Computed values

r2SCAN+rVV10 run on monoclinic Be₂GeSiAs₄ (P2₁, #4) finished: calculated band-gap energy = 0.86 eV
HSE06 hybrid DFT run on monoclinic LiGdZn₂N₁₆H₃₂Cl₈ (P2/m, #10) finished: calculated band-gap energy = 5.12 eV
r2SCAN meta-GGA run on rhombohedral BiGa₂AsO₆ (R3, #146) finished: calculated band-gap energy = 3.78 eV
HSEsol run on Ag8CdIn7Te8S7At (P1) finished: calculated band-gap energy = 0.95 eV